Relaxed structures from a DFT study of interstitial Al at the C core of the basal 90° Shockley partial in SiC (P63mc)

They can include metastable forms and reference structures, such as a clean host or a free molecule. Learned potentials proposed many of the starting structures, and made any amorphous part.

The defect in the dipole's cell (AlC448Si448, charge -1), relaxed in r2SCAN:
897
Lattice="19.5527 -20.1928 -1.5565 17.7566 20.1928 1.5522 0 0 12.3107" pbc="T T T"
C 17.562 -17.966 -0.018
Si 19.354 -17.345 -0.015
C 19.445 -15.451 -0.014
Si 15.933 -14.792 -0.014
Si 21.235 -14.828 -0.014
C 15.967 -12.903 -0.013
C 21.279 -12.924 -0.014
Si 14.203 -12.269 -0.013
Si 19.509 -12.289 -0.014
Si 24.849 -12.317 -0.018
C 14.204 -10.397 -0.012
C 19.521 -10.398 -0.013
C 24.864 -10.405 -0.014
Si 12.429 -9.778 -0.012
Si 17.743 -9.765 -0.012
Si 23.084 -9.76 -0.013
Si 28.431 -9.771 -0.015
C 12.417 -7.908 -0.016
C 17.727 -7.874 -0.011
C 23.079 -7.849 -0.011
C 28.44 -7.84 -0.009
Si 8.882 -7.312 -0.02
Si 14.179 -7.278 -0.014
Si 19.495 -7.242 -0.011
Si 24.859 -7.204 -0.009
Si 30.231 -7.214 -0.017
C 8.88 -5.455 -0.029
C 14.148 -5.409 -0.015
C 19.449 -5.354 -0.01
C 24.833 -5.291 -0.005
C 30.254 -5.295 -0.022
Si 5.389 -4.804 -0.021
Si 10.634 -4.816 -0.019
Si 15.891 -4.749 -0.012
Si 21.212 -4.708 -0.011
Si 32.072 -4.695 -0.013
Si 26.62 -4.623 0.03
C 10.614 -2.958 -0.011
C 5.438 -2.933 -0.03
C 15.811 -2.861 -0.011
C 21.106 -2.813 -0.014
C 32.15 -2.788 -0.019
Si 8.868 -2.316 -0.04
Si 14.027 -2.254 -0.022
Si 3.724 -2.249 -0.016
Si 19.288 -2.199 -0.01
Si 24.651 -2.117 0.01
Si 30.365 -2.11 -0.031
C 8.815 -0.475 -0.019
C 13.889 -0.367 -0.011
C 19.09 -0.313 -0.007
C 35.972 -0.307 -0.013
C 26.567 -2.687 0.089
Si 27.171 0.542 0.367
Si 9.829 0.055 1.39
Al 7.681 0.331 1.424
Si 25.086 0.539 1.4
C 20.209 -17.982 1.53
Si 22.02 -17.368 1.534
C 22.108 -15.47 1.527
C 16.798 -15.431 1.523
Si 23.911 -14.858 1.524
Si 18.576 -14.808 1.523
C 13.323 -12.877 1.527
C 18.619 -12.912 1.524
C 23.949 -12.944 1.523
Si 16.853 -12.279 1.524
Si 22.175 -12.299 1.524
C 11.548 -10.4 1.527
C 16.86 -10.397 1.526
C 22.191 -10.398 1.526
C 27.538 -10.417 1.524
Si 9.773 -9.789 1.527
Si 15.085 -9.772 1.527
Si 20.409 -9.764 1.526
Si 25.759 -9.762 1.525
C 9.766 -7.923 1.518
C 15.069 -7.892 1.526
C 20.396 -7.865 1.528
C 25.762 -7.838 1.529
Si 11.532 -7.303 1.522
Si 16.83 -7.256 1.528
Si 22.171 -7.229 1.528
Si 27.548 -7.195 1.534
C 6.241 -5.441 1.525
C 11.518 -5.441 1.519
C 16.787 -5.373 1.529
C 22.127 -5.334 1.529
C 27.556 -5.274 1.545
Si 8.009 -4.833 1.506
Si 13.268 -4.795 1.524
Si 18.539 -4.727 1.529
Si 23.898 -4.679 1.532
Si 29.38 -4.661 1.531
C 8.013 -2.983 1.484
C 2.855 -2.869 1.542
C 13.23 -2.921 1.529
C 18.437 -2.835 1.53
C 23.788 -2.784 1.533
C 29.448 -2.763 1.531
Si 11.472 -2.355 1.52
Si 6.278 -2.327 1.526
Si 16.636 -2.219 1.534
Si 21.954 -2.176 1.53
Si 33.1 -2.176 1.524
C 11.486 -0.484 1.541
C 1.275 -0.32 1.548
C 21.714 -0.292 1.527
C 33.337 -0.283 1.497
Si 19.917 0.328 1.535
Si 35.134 0.334 1.519
Si 29.916 0.396 1.522
C 8.893 2.085 1.483
C 3.323 2.183 1.544
C 14.399 2.17 1.546
C 19.739 2.222 1.537
C 24.914 2.391 1.549
Si 10.749 2.719 1.524
Si 5.151 2.787 1.54
Si 16.167 2.816 1.54
Si 21.479 2.869 1.537
Si 31.849 2.897 1.541
C 10.676 4.629 1.535
C 5.235 4.69 1.536
C 16.076 4.709 1.539
C 21.404 4.754 1.543
C 31.915 4.783 1.541
Si 7.045 5.299 1.521
Si 12.468 5.294 1.537
Si 17.844 5.354 1.54
Si 28.425 5.467 1.547
C 7.072 7.221 1.532
C 12.44 7.21 1.54
C 17.801 7.25 1.542
C 23.122 7.291 1.548
C 28.425 7.331 1.543
Si 10.652 7.84 1.538
Si 16.013 7.865 1.541
Si 21.345 7.894 1.544
Si 26.652 7.93 1.549
C 10.656 9.761 1.542
C 16.005 9.76 1.543
C 21.329 9.772 1.543
C 26.644 9.79 1.543
Si 14.227 10.395 1.543
Si 19.557 10.398 1.543
Si 24.87 10.402 1.543
C 14.245 12.302 1.546
C 19.565 12.287 1.543
C 24.867 12.271 1.541
Si 16.033 12.925 1.545
Si 21.341 12.904 1.543
C 16.082 14.82 1.546
C 21.37 14.781 1.542
Si 17.877 15.447 1.546
C 17.978 17.343 1.548
Si 16.232 17.991 1.547
Si 27.659 -2.095 1.605
C 6.076 -0.512 1.552
C 16.437 -0.333 1.551
Si 3.07 0.29 1.558
Si 14.613 0.274 1.564
C 30.076 2.29 1.556
Si 26.663 2.998 1.599
C 26.666 4.854 1.572
Si 23.152 5.412 1.55
C 28.149 -0.239 1.736
C 8.856 -0.475 2.814
C 8.886 -5.466 3.042
Si 8.885 -2.319 2.983
Si 24.692 -2.12 3.041
C 30.805 -0.25 3.012
C 24.426 -0.236 2.997
Si 22.572 0.362 3.044
Si 32.546 0.361 3.048
C 17.556 -17.964 3.061
Si 19.348 -17.34 3.065
C 19.441 -15.447 3.063
Si 15.943 -14.778 3.063
Si 21.231 -14.823 3.063
C 15.973 -12.894 3.065
C 21.277 -12.921 3.062
Si 14.206 -12.27 3.067
Si 19.507 -12.288 3.064
Si 24.851 -12.316 3.061
C 14.206 -10.399 3.067
C 19.52 -10.397 3.065
C 24.865 -10.404 3.064
Si 12.431 -9.783 3.064
Si 17.742 -9.766 3.066
Si 23.084 -9.76 3.065
Si 28.431 -9.769 3.066
C 12.42 -7.915 3.059
C 17.725 -7.875 3.067
C 23.079 -7.849 3.066
C 28.439 -7.838 3.074
Si 8.885 -7.321 3.056
Si 14.179 -7.281 3.065
Si 19.494 -7.243 3.067
Si 24.86 -7.205 3.067
Si 30.231 -7.213 3.075
C 14.148 -5.411 3.067
C 19.446 -5.355 3.068
C 24.836 -5.294 3.067
C 30.256 -5.295 3.082
Si 5.398 -4.8 3.076
Si 10.639 -4.832 3.057
Si 15.889 -4.748 3.069
Si 21.209 -4.71 3.068
Si 32.079 -4.702 3.072
Si 26.623 -4.625 3.074
C 10.631 -2.965 3.06
C 5.46 -2.926 3.097
C 15.803 -2.858 3.075
C 21.099 -2.818 3.067
C 32.169 -2.807 3.076
C 26.576 -2.692 3.077
Si 14.014 -2.257 3.084
Si 3.744 -2.243 3.094
Si 19.284 -2.2 3.07
Si 30.403 -2.114 3.068
C 13.781 -0.373 3.147
C 3.847 -0.346 3.145
C 19.078 -0.316 3.067
C 35.962 -0.304 3.073
Si 5.635 0.223 3.15
Si 0.459 0.318 3.094
Si 17.28 0.309 3.078
C 6.048 2.121 3.064
C 11.668 2.092 3.093
C 17.088 2.203 3.076
C 22.365 2.25 3.077
C 32.698 2.256 3.073
C 27.523 2.382 3.145
Si 7.933 2.747 3.05
Si 13.467 2.767 3.085
Si 18.838 2.844 3.074
Si 24.077 2.936 3.099
Si 34.472 2.872 3.072
Si 29.272 3.004 3.09
C 7.942 4.652 3.052
C 13.38 4.669 3.079
C 18.75 4.732 3.078
C 24.035 4.808 3.099
C 29.297 4.856 3.081
Si 9.758 5.267 3.074
Si 15.161 5.327 3.079
Si 20.507 5.378 3.08
Si 31.066 5.442 3.079
Si 25.785 5.454 3.106
C 9.756 7.197 3.077
C 15.123 7.233 3.08
C 20.467 7.267 3.082
C 25.772 7.321 3.092
Si 13.332 7.85 3.08
Si 7.975 7.853 3.075
Si 18.685 7.88 3.08
Si 23.996 7.916 3.086
Si 29.309 7.93 3.082
C 13.33 9.759 3.082
C 18.671 9.766 3.081
C 23.985 9.782 3.082
Si 11.551 10.409 3.081
Si 16.897 10.397 3.081
Si 22.212 10.4 3.082
C 11.564 12.335 3.084
C 16.912 12.295 3.083
C 22.213 12.279 3.082
Si 13.361 12.944 3.083
Si 18.693 12.918 3.083
Si 23.987 12.887 3.079
C 13.401 14.846 3.083
C 18.739 14.807 3.085
Si 20.524 15.43 3.086
Si 15.21 15.463 3.085
C 15.308 17.361 3.085
Si 18.877 17.976 3.092
Si 11.912 0.192 3.209
Si 27.87 0.569 3.439
Si 8.439 0.218 4.411
C 8.08 -2.981 4.543
Si 29.958 0.544 4.469
C 20.206 -17.975 4.602
Si 22.016 -17.354 4.607
C 22.105 -15.46 4.601
C 16.794 -15.432 4.602
Si 23.91 -14.852 4.599
Si 18.574 -14.807 4.602
C 13.321 -12.884 4.606
C 18.618 -12.911 4.603
C 23.948 -12.941 4.598
Si 16.853 -12.278 4.605
Si 22.174 -12.297 4.601
C 11.551 -10.402 4.605
C 16.859 -10.397 4.606
C 22.19 -10.397 4.603
C 27.537 -10.416 4.602
Si 9.774 -9.796 4.603
Si 15.084 -9.771 4.606
Si 20.409 -9.762 4.604
Si 25.76 -9.76 4.604
C 9.768 -7.936 4.593
C 15.067 -7.891 4.607
C 20.397 -7.863 4.605
C 25.761 -7.836 4.607
Si 11.534 -7.317 4.597
Si 16.829 -7.256 4.606
Si 22.173 -7.226 4.605
Si 27.543 -7.185 4.613
C 11.52 -5.461 4.594
C 6.261 -5.445 4.604
C 16.786 -5.373 4.609
C 22.134 -5.329 4.606
C 27.533 -5.25 4.624
Si 8.032 -4.844 4.578
Si 13.261 -4.797 4.607
Si 18.539 -4.728 4.608
Si 23.91 -4.672 4.605
Si 29.335 -4.611 4.608
C 2.858 -2.868 4.63
C 13.209 -2.919 4.616
C 18.437 -2.836 4.609
C 23.822 -2.768 4.596
C 29.331 -2.635 4.603
Si 11.435 -2.376 4.641
Si 6.388 -2.284 4.609
Si 16.639 -2.218 4.614
Si 21.967 -2.173 4.598
Si 33.11 -2.177 4.606
C 6.605 -0.388 4.647
C 1.297 -0.318 4.649
C 16.457 -0.331 4.62
C 21.719 -0.292 4.573
C 33.335 -0.283 4.604
Si 14.651 0.282 4.64
Si 19.922 0.329 4.593
Si 35.129 0.337 4.614
Si 25.127 0.389 4.597
C 8.804 2.101 4.563
C 3.343 2.191 4.636
C 14.419 2.177 4.617
C 19.737 2.222 4.61
C 24.962 2.288 4.63
C 30.133 2.394 4.618
Si 10.697 2.673 4.617
Si 5.188 2.773 4.636
Si 16.179 2.823 4.614
Si 21.474 2.869 4.613
Si 31.882 2.94 4.614
C 10.661 4.613 4.615
C 5.247 4.682 4.619
C 16.082 4.714 4.616
C 21.402 4.756 4.619
C 26.664 4.841 4.648
C 31.935 4.812 4.616
Si 7.055 5.295 4.611
Si 12.458 5.287 4.617
Si 17.848 5.357 4.617
Si 23.146 5.425 4.626
Si 28.425 5.456 4.63
C 7.075 7.22 4.613
C 12.437 7.209 4.618
C 17.803 7.253 4.619
C 23.119 7.299 4.624
C 28.426 7.324 4.623
Si 10.653 7.845 4.617
Si 16.015 7.867 4.618
Si 21.343 7.898 4.621
Si 26.653 7.927 4.627
C 10.656 9.765 4.619
C 16.006 9.762 4.619
C 21.328 9.774 4.621
C 26.645 9.787 4.619
Si 14.227 10.398 4.62
Si 19.557 10.4 4.62
Si 24.87 10.399 4.62
C 14.245 12.306 4.622
C 19.567 12.289 4.622
C 24.868 12.269 4.616
Si 16.034 12.927 4.622
Si 21.343 12.906 4.622
C 16.082 14.821 4.624
C 21.376 14.785 4.625
Si 17.877 15.449 4.626
C 17.977 17.346 4.632
Si 16.229 17.992 4.628
Si 27.382 -2.066 4.671
Si 3.107 0.3 4.685
Si 26.669 2.98 4.673
C 26.899 -0.233 4.798
C 11.073 -0.549 4.862
C 9.504 -0.542 5.671
Si 8.99 -2.372 6.032
C 17.557 -17.963 6.134
Si 19.347 -17.337 6.137
C 19.441 -15.445 6.14
Si 15.932 -14.792 6.141
Si 21.231 -14.819 6.139
C 15.967 -12.903 6.142
C 21.277 -12.919 6.14
Si 14.204 -12.27 6.143
Si 19.507 -12.286 6.141
Si 24.851 -12.316 6.138
C 14.205 -10.399 6.144
C 19.52 -10.396 6.143
C 24.865 -10.403 6.141
Si 12.43 -9.783 6.145
Si 17.742 -9.764 6.144
Si 23.084 -9.76 6.142
Si 28.432 -9.769 6.142
C 12.417 -7.913 6.144
C 17.726 -7.874 6.144
C 23.079 -7.849 6.144
C 28.439 -7.838 6.147
Si 8.885 -7.339 6.131
Si 14.176 -7.278 6.147
Si 19.495 -7.242 6.144
Si 24.859 -7.203 6.146
Si 30.23 -7.213 6.138
C 8.894 -5.494 6.113
C 14.143 -5.405 6.15
C 19.449 -5.354 6.145
C 30.254 -5.295 6.133
Si 10.653 -4.883 6.15
Si 5.409 -4.798 6.14
Si 15.887 -4.747 6.149
Si 21.212 -4.708 6.144
Si 32.071 -4.695 6.142
C 5.489 -2.911 6.141
C 21.108 -2.813 6.14
C 32.147 -2.788 6.135
Si 19.292 -2.198 6.144
Si 30.363 -2.11 6.124
C 19.102 -0.312 6.141
C 24.246 -0.262 6.101
C 35.969 -0.305 6.147
C 30.622 -0.216 6.075
Si 22.506 0.352 6.125
Si 32.472 0.372 6.119
C 11.712 2.117 6.145
C 22.355 2.249 6.148
Si 7.962 2.72 6.136
C 7.956 4.644 6.146
C 24.834 -5.291 6.15
Si 26.62 -4.623 6.185
C 10.67 -3.058 6.164
C 15.801 -2.858 6.153
C 26.567 -2.687 6.244
Si 14.015 -2.252 6.159
Si 3.78 -2.237 6.162
Si 24.651 -2.117 6.164
C 13.838 -0.364 6.171
C 4.031 -0.344 6.212
Si 12.033 0.218 6.232
Si 0.451 0.324 6.165
Si 17.297 0.312 6.151
C 6.094 2.138 6.187
C 17.093 2.206 6.153
C 32.684 2.258 6.151
C 27.514 2.359 6.224
Si 13.486 2.789 6.15
Si 18.843 2.844 6.152
Si 24.071 2.94 6.152
Si 34.465 2.871 6.152
Si 29.264 2.953 6.173
C 13.393 4.686 6.154
C 18.753 4.733 6.156
C 24.033 4.809 6.157
C 29.291 4.826 6.167
Si 9.763 5.275 6.153
Si 15.169 5.336 6.155
Si 20.509 5.378 6.158
Si 31.06 5.431 6.158
Si 25.785 5.452 6.18
C 9.758 7.205 6.154
C 15.128 7.239 6.157
C 20.468 7.267 6.16
C 25.772 7.319 6.168
Si 7.977 7.856 6.154
Si 13.336 7.853 6.155
Si 18.687 7.881 6.159
Si 23.997 7.914 6.163
Si 29.31 7.93 6.16
C 13.332 9.76 6.157
C 18.672 9.767 6.159
C 23.985 9.779 6.159
Si 11.553 10.406 6.159
Si 16.897 10.397 6.159
Si 22.213 10.4 6.159
C 11.569 12.325 6.163
C 16.913 12.296 6.161
C 22.218 12.279 6.159
Si 13.363 12.942 6.163
Si 18.694 12.919 6.161
Si 23.994 12.883 6.157
C 13.407 14.842 6.166
C 18.74 14.807 6.164
Si 20.525 15.432 6.167
Si 15.212 15.462 6.164
C 15.313 17.36 6.166
Si 18.883 17.978 6.178
Si 5.934 0.237 6.256
Si 27.171 0.542 6.523
Si 9.466 0.196 7.468
Si 8.033 -4.864 7.636
C 8.076 -3.022 7.565
C 33.327 -0.282 7.649
Si 25.085 0.539 7.556
C 8.987 2.092 7.613
C 20.202 -17.978 7.673
Si 22.013 -17.356 7.673
C 22.104 -15.461 7.676
C 16.797 -15.431 7.679
Si 23.908 -14.853 7.673
Si 18.575 -14.806 7.679
C 13.324 -12.878 7.683
C 18.619 -12.911 7.68
C 23.948 -12.942 7.677
Si 16.853 -12.279 7.68
Si 22.174 -12.297 7.68
C 11.549 -10.401 7.686
C 16.86 -10.397 7.681
C 22.19 -10.397 7.681
C 27.539 -10.417 7.68
Si 9.773 -9.793 7.685
Si 15.084 -9.772 7.683
Si 20.409 -9.763 7.682
Si 25.76 -9.762 7.681
C 9.766 -7.929 7.679
C 15.068 -7.892 7.684
C 20.396 -7.865 7.683
C 25.762 -7.838 7.684
Si 11.534 -7.314 7.69
Si 16.83 -7.255 7.684
Si 22.171 -7.229 7.683
Si 27.547 -7.195 7.69
C 11.518 -5.459 7.696
C 6.255 -5.448 7.677
C 16.787 -5.373 7.685
C 22.128 -5.334 7.684
C 27.555 -5.274 7.701
Si 13.253 -4.781 7.69
Si 18.541 -4.727 7.684
Si 23.899 -4.679 7.687
Si 29.38 -4.661 7.687
C 2.865 -2.872 7.686
C 13.194 -2.895 7.698
C 18.442 -2.836 7.683
C 23.789 -2.784 7.688
C 29.447 -2.762 7.686
Si 6.378 -2.348 7.693
Si 11.421 -2.303 7.698
Si 16.643 -2.216 7.689
Si 21.956 -2.176 7.684
Si 33.096 -2.176 7.678
C 1.304 -0.317 7.689
C 16.469 -0.329 7.685
C 21.718 -0.292 7.681
Si 3.118 0.301 7.698
Si 14.662 0.287 7.703
Si 19.923 0.329 7.688
Si 35.12 0.337 7.669
Si 29.914 0.396 7.678
C 3.332 2.197 7.695
C 14.419 2.183 7.691
C 19.741 2.223 7.692
C 30.075 2.29 7.712
C 24.914 2.391 7.704
Si 5.17 2.793 7.696
Si 10.781 2.751 7.683
Si 16.178 2.825 7.692
Si 21.48 2.869 7.692
Si 31.848 2.897 7.696
C 5.24 4.696 7.691
C 10.696 4.658 7.688
C 16.083 4.717 7.694
C 21.404 4.755 7.698
C 31.915 4.783 7.696
C 26.666 4.854 7.728
Si 7.054 5.297 7.68
Si 12.478 5.311 7.695
Si 17.849 5.359 7.695
Si 23.152 5.411 7.705
Si 28.425 5.466 7.702
C 7.074 7.223 7.69
C 12.446 7.223 7.695
C 17.804 7.254 7.697
C 23.123 7.29 7.703
C 28.426 7.33 7.698
Si 10.655 7.844 7.696
Si 16.017 7.869 7.697
Si 21.345 7.894 7.699
Si 26.652 7.927 7.705
C 10.656 9.765 7.698
C 16.006 9.763 7.698
C 21.33 9.771 7.698
C 26.645 9.787 7.698
Si 14.227 10.396 7.699
Si 19.558 10.4 7.698
Si 24.869 10.395 7.698
C 14.245 12.303 7.701
C 19.57 12.289 7.699
C 24.867 12.261 7.695
Si 16.034 12.925 7.701
Si 21.347 12.906 7.698
C 16.082 14.819 7.702
C 21.385 14.786 7.699
Si 17.877 15.447 7.703
C 17.975 17.342 7.708
Si 16.23 17.992 7.705
Si 27.658 -2.095 7.761
C 11.241 -0.418 7.757
Si 26.662 2.998 7.755
C 6.756 -0.516 7.907
C 28.148 -0.239 7.893
C 8.315 -0.527 8.725
Si 8.822 -2.341 9.114
C 17.556 -17.966 9.215
Si 19.348 -17.342 9.215
C 19.441 -15.449 9.218
Si 15.943 -14.779 9.22
Si 21.231 -14.824 9.217
C 15.973 -12.895 9.221
C 21.277 -12.922 9.218
Si 14.205 -12.271 9.223
Si 19.507 -12.288 9.22
Si 24.851 -12.319 9.214
C 14.206 -10.4 9.223
C 19.52 -10.397 9.221
C 24.866 -10.406 9.219
Si 12.431 -9.782 9.225
Si 17.742 -9.766 9.221
Si 23.084 -9.761 9.22
Si 28.432 -9.77 9.221
C 12.42 -7.915 9.225
C 17.726 -7.876 9.222
C 23.079 -7.85 9.222
C 28.439 -7.839 9.23
Si 8.882 -7.317 9.216
Si 14.178 -7.276 9.222
Si 19.495 -7.243 9.222
Si 24.86 -7.205 9.223
Si 30.23 -7.214 9.231
C 8.878 -5.459 9.202
C 14.146 -5.404 9.222
C 19.448 -5.356 9.223
C 24.836 -5.294 9.223
C 30.256 -5.295 9.238
Si 5.401 -4.809 9.222
Si 10.624 -4.809 9.217
Si 15.888 -4.745 9.224
Si 21.211 -4.71 9.223
Si 32.078 -4.702 9.228
Si 26.623 -4.625 9.23
C 5.472 -2.938 9.223
C 10.582 -2.934 9.214
C 15.806 -2.857 9.226
C 21.102 -2.818 9.222
C 32.167 -2.807 9.231
C 26.575 -2.692 9.233
Si 3.759 -2.248 9.222
Si 14.017 -2.238 9.236
Si 19.289 -2.2 9.223
Si 24.692 -2.121 9.197
Si 30.402 -2.114 9.223
C 13.855 -0.354 9.226
C 3.919 -0.349 9.228
C 19.087 -0.316 9.219
C 30.803 -0.251 9.168
C 35.949 -0.304 9.211
C 24.424 -0.236 9.153
Si 0.44 0.322 9.216
Si 17.293 0.311 9.225
Si 22.57 0.362 9.201
Si 32.543 0.361 9.204
C 6.052 2.131 9.214
C 11.714 2.127 9.225
C 17.091 2.206 9.23
C 22.364 2.249 9.233
C 32.697 2.256 9.229
Si 7.949 2.685 9.155
Si 13.483 2.786 9.234
Si 18.84 2.846 9.23
Si 34.47 2.872 9.227
Si 29.272 3.004 9.246
C 7.953 4.623 9.197
C 13.395 4.686 9.232
C 18.752 4.734 9.233
C 29.297 4.856 9.237
Si 9.762 5.26 9.226
Si 15.169 5.336 9.235
Si 20.508 5.379 9.236
Si 31.066 5.442 9.235
C 9.757 7.197 9.233
C 15.128 7.239 9.236
C 20.468 7.267 9.237
C 25.772 7.32 9.248
Si 7.978 7.853 9.229
Si 13.335 7.852 9.237
Si 18.687 7.881 9.236
Si 23.997 7.914 9.242
Si 29.309 7.929 9.239
C 13.33 9.761 9.239
C 18.672 9.767 9.237
C 23.985 9.779 9.238
Si 11.551 10.41 9.238
Si 16.897 10.397 9.237
Si 22.212 10.398 9.237
C 11.563 12.335 9.24
C 16.913 12.295 9.238
C 22.216 12.276 9.236
Si 13.36 12.944 9.239
Si 18.695 12.918 9.238
Si 23.991 12.88 9.233
C 13.4 14.845 9.239
C 18.742 14.805 9.239
Si 20.529 15.429 9.237
Si 15.207 15.462 9.239
C 15.302 17.36 9.238
Si 18.887 17.977 9.24
Si 5.732 0.239 9.262
Si 12.001 0.219 9.292
C 27.523 2.382 9.301
Si 24.076 2.935 9.255
C 24.035 4.807 9.255
Si 25.785 5.454 9.262
Si 27.87 0.568 9.595
Si 8.331 0.178 10.64
Si 29.959 0.544 10.626
Si 8.018 -4.822 10.74
C 8.045 -2.953 10.713
C 1.258 -0.32 10.749
C 21.716 -0.293 10.731
Si 3.045 0.3 10.74
C 8.799 2.057 10.702
Si 10.704 2.63 10.749
Si 7.055 5.283 10.746
C 20.207 -17.983 10.753
Si 22.015 -17.366 10.753
C 22.107 -15.469 10.755
C 16.796 -15.434 10.758
Si 23.908 -14.856 10.751
Si 18.576 -14.81 10.759
C 13.32 -12.883 10.761
C 18.619 -12.914 10.759
C 23.948 -12.944 10.753
Si 16.854 -12.279 10.76
Si 22.174 -12.299 10.757
C 11.548 -10.4 10.762
C 16.861 -10.397 10.761
C 22.191 -10.398 10.759
C 27.537 -10.421 10.757
Si 9.773 -9.787 10.762
Si 15.086 -9.771 10.76
Si 20.41 -9.763 10.759
Si 25.76 -9.762 10.759
C 9.765 -7.922 10.755
C 15.07 -7.891 10.759
C 20.398 -7.863 10.761
C 25.761 -7.837 10.762
Si 11.529 -7.296 10.756
Si 16.831 -7.256 10.76
Si 22.174 -7.226 10.761
Si 27.543 -7.186 10.768
C 6.254 -5.445 10.758
C 11.509 -5.433 10.753
C 16.789 -5.374 10.761
C 22.134 -5.329 10.762
C 27.533 -5.25 10.78
Si 13.256 -4.778 10.759
Si 18.541 -4.728 10.761
Si 23.91 -4.672 10.76
Si 29.335 -4.611 10.763
C 2.846 -2.876 10.754
C 13.194 -2.914 10.761
C 18.442 -2.837 10.762
C 23.822 -2.768 10.752
C 29.331 -2.635 10.759
Si 6.335 -2.284 10.762
Si 11.414 -2.263 10.755
Si 16.646 -2.218 10.762
Si 21.966 -2.173 10.755
Si 33.11 -2.177 10.76
Si 27.382 -2.066 10.827
C 11.293 -0.469 10.765
C 6.467 -0.398 10.8
C 16.476 -0.332 10.763
C 33.336 -0.284 10.758
Si 14.674 0.281 10.759
Si 19.917 0.328 10.752
Si 35.13 0.335 10.764
Si 25.126 0.389 10.753
C 3.326 2.19 10.765
C 14.421 2.178 10.772
C 19.734 2.221 10.768
C 24.961 2.288 10.786
C 30.134 2.394 10.775
Si 5.174 2.779 10.76
Si 16.178 2.823 10.771
Si 21.472 2.869 10.77
Si 31.883 2.94 10.77
Si 26.669 2.98 10.829
C 10.658 4.594 10.766
C 5.241 4.684 10.768
C 16.084 4.714 10.772
C 21.401 4.755 10.775
C 26.663 4.84 10.804
C 31.935 4.812 10.772
Si 12.455 5.279 10.768
Si 17.849 5.357 10.773
Si 23.145 5.424 10.782
Si 28.425 5.456 10.786
C 7.075 7.213 10.763
C 12.436 7.205 10.772
C 17.804 7.253 10.775
C 23.118 7.298 10.781
C 28.426 7.324 10.779
Si 10.652 7.84 10.771
Si 16.016 7.867 10.775
Si 21.343 7.897 10.777
Si 26.653 7.928 10.784
C 10.655 9.762 10.775
C 16.006 9.763 10.776
C 21.328 9.773 10.777
C 26.645 9.787 10.778
Si 14.227 10.397 10.776
Si 19.557 10.399 10.776
Si 24.87 10.399 10.776
C 14.244 12.305 10.777
C 19.567 12.287 10.777
C 24.868 12.267 10.773
Si 16.033 12.926 10.777
Si 21.344 12.902 10.776
C 16.08 14.82 10.777
C 21.378 14.779 10.775
Si 17.875 15.447 10.776
C 17.971 17.343 10.773
Si 16.224 17.991 10.774
C 26.898 -0.233 10.954
C 30.626 -0.217 12.232
Si 12.084 0.198 12.229
Si 7.935 2.722 12.244
C 3.798 -0.35 12.275
C 24.245 -0.262 12.257
Si 5.569 0.214 12.278
Si 0.453 0.317 12.307
Si 17.278 0.308 12.313
Si 22.504 0.352 12.281
Si 32.478 0.371 12.276
C 6.039 2.112 12.326
C 11.697 2.1 12.302
C 17.086 2.202 12.313
C 22.355 2.248 12.304
C 32.686 2.257 12.307
Si 13.475 2.778 12.306
Si 18.838 2.841 12.31
Si 24.07 2.94 12.308
Si 34.468 2.868 12.309
Si 29.265 2.953 12.329
C 7.942 4.635 12.292
C 13.387 4.676 12.309
C 18.75 4.73 12.313
C 24.032 4.809 12.313
C 29.291 4.826 12.323
Si 9.758 5.257 12.297
Si 15.164 5.331 12.309
Si 20.507 5.377 12.315
Si 31.059 5.431 12.313
Si 25.784 5.452 12.336
C 9.756 7.192 12.309
C 15.125 7.234 12.312
C 20.467 7.266 12.316
C 25.771 7.319 12.324
Si 7.976 7.849 12.305
Si 13.333 7.847 12.31
Si 18.686 7.879 12.315
Si 23.996 7.915 12.32
Si 29.308 7.931 12.316
C 13.331 9.755 12.314
C 18.671 9.766 12.315
C 23.985 9.781 12.316
Si 11.553 10.404 12.314
Si 16.896 10.396 12.315
Si 22.213 10.4 12.315
C 11.569 12.323 12.318
C 16.911 12.294 12.316
C 22.216 12.279 12.315
Si 13.363 12.941 12.318
Si 18.692 12.917 12.315
Si 23.993 12.885 12.312
C 13.407 14.842 12.321
C 18.735 14.805 12.315
Si 20.52 15.426 12.311
Si 15.212 15.461 12.318
C 15.314 17.36 12.319
Si 18.871 17.975 12.31
C 27.514 2.359 12.38
